PBEsol predicts that the (100) surface of TaMoSi in Pnma (10.2 Å film) has a γ<sub>surf</sub> of 3.3 J m-2.